{"compound": "Ti3TaGa2N2", "space_group": "P3m1", "method": "DFT (PBEsol)", "DOS within ~0.4 eV of E_F [states/eV per atom]": 0.442}
{"compound": "Cd5Hg2S6Se", "space_group": "Imm2", "system": "neutral Cd vacancy defect (site 3 of 5), 28 atoms per supercell, pure elements as reference", "method": "r2SCAN+D3(BJ)-ATM", "remark": "doubtful: it includes the strain energy of another functional's geometry", "E_f [eV]": 4.6}
{"compound": "RbBr4", "space_group": "P1", "system": "I dopant on a Br site (site 1 of 8), 1 of 24 replaced", "method": "DFT-LDA", "ΔE_sub [eV]": 0.2}
{"compound": "Nb3Mo2Ru", "space_group": "Cmmm", "system": "(010) face, t_film = 20.2 Å", "method": "HISS", "calculated bandgap [eV]": 0.0}
{"compound": "Ti3SiO8", "space_group": "P3m1", "method": "HSE06 hybrid DFT", "calculated bandgap [eV]": 5.1}
{"compound": "IrAl3", "space_group": "Cmcm", "system": "(001) face, t_film = 8.4 Å", "method": "MS-B86bl", "calculated bandgap [eV]": 0.0}
{"compound": "CdInSbS", "space_group": "R3m", "system": "(11-20) face, t_film = 11.0 Å", "method": "HSEsol", "calculated E_g (direct) [eV]": 1.406}
{"compound": "InAuZrTe3", "system": "(010)-oriented slab, thickness ≈ 8 Å, indices referred to the ordered cell, Ag substituted for the outermost In", "method": "HSE06 hybrid DFT", "calculated bandgap [eV]": 0.0}
{"compound": "La3AuS6", "space_group": "P-1", "method": "HSE06 hybrid DFT", "calculated widest DOS gap near the Fermi level E_F [eV]": 1.685, "calculated electronic gap between occupied and empty levels [eV]": 1.685}
{"compound": "YZr2N3", "space_group": "I4/mmm", "system": "(001) face, t_film = 7.0 Å", "method": "r2SCAN meta-GGA", "surface energy [J m-2]": 1.8}
{"compound": "AgNiO2", "space_group": "C2/c", "system": "(001) face, t_film = 5.0 Å", "method": "r2SCAN meta-GGA", "mean nearest-neighbour distance [angstrom]": 1.926, "slab thickness between the outermost nuclei [angstrom]": 3.058, "shortest interatomic distance d_min [angstrom]": 1.852}
{"compound": "WCo2Pt", "space_group": "Cmcm", "method": "DFT (PBEsol)", "ΔH_f [eV per atom]": -0.2}
{"compound": "RbHS", "space_group": "P21/m", "method": "HSE12s", "calculated E_g (direct) [eV]": 4.222}
{"compound": "Ag2AlGaSSe3", "space_group": "P1", "method": "r2SCAN meta-GGA", "calculated density [g cm⁻³]": 5.083, "mean nearest-neighbour distance [angstrom]": 2.385, "unit-cell edge length a [angstrom]": 5.879, "lattice parameter b [angstrom]": 5.995, "cell length c [angstrom]": 6.819, "mean Al–neighbor distance (4 nearest neighbors) [angstrom]": 2.362}
{"compound": "Ba3Fe2O5Br2", "space_group": "I213", "method": "PBEsol+DMFT", "remark": "not the ground state", "largest lasting magnetic moment of any d shell in the paramagnetic regime [μ_B]": 4.650, "maximum instantaneous local moment of a d shell [μ_B]": 4.681}
{"compound": "Mo4S7Te", "space_group": "P3m1", "system": "In dopant on a Mo site (site 4 of 4), 1 of 12 replaced", "method": "r2SCAN+D3(BJ)", "unit-cell edge length a [angstrom]": 3.214, "cell length c [angstrom]": 25.48, "average nearest-neighbor distance at the 6-coordinate dopant site [angstrom]": 2.823, "atomic volume change ΔΩ/Ω_0 [%]": 1.592}
{"compound": "HfP2O6F2", "space_group": "P-3m1", "system": "two-dimensional structure, 1 layer thick", "method": "MGGAC", "ionization potential (IP) [eV]": 8.7}
{"compound": "HfGe2", "space_group": "Cmcm", "system": "(110) surface, 14.7 Å film", "method": "DFT (PBEsol)", "surface energy [J m-2]": 1.7}
{"compound": "Ti2Pt2Cu2InAl", "space_group": "P-4m2", "system": "Nb dopant on a Ti site (14-fold site), 1 of 8 replaced", "method": "DFT (PBEsol)", "DOS within ~0.4 eV of E_F [states/eV per atom]": 0.397}
{"compound": "RuPt", "space_group": "P4/mmm", "system": "(110) face, t_film = 5.7 Å", "method": "r2SCAN+rVV10", "DOS within ~0.2 eV of E_F [states/eV per atom]": 1.310}
{"compound": "B7N4P3", "space_group": "Cm", "method": "rVV10", "compression modulus [GPa]": 88}
{"compound": "Na5Cl4Br", "space_group": "C2/m", "system": "(110) face, t_film = 15.1 Å", "method": "DFT-LDA", "electron affinity [eV]": 2.5}
{"compound": "GaSe", "system": "sheet", "method": "BLYP+D3(BJ)", "ionization potential (IP) [eV]": 5.3}
{"compound": "Ti3Nb2", "space_group": "I4/mmm", "system": "neutral Ti vacancy defect (next to 5 Nb and 5 Ti), 25-atom simulation cell, Nb-rich chemical potentials", "method": "DFT (PBEsol)", "E_f [eV]": 1.7}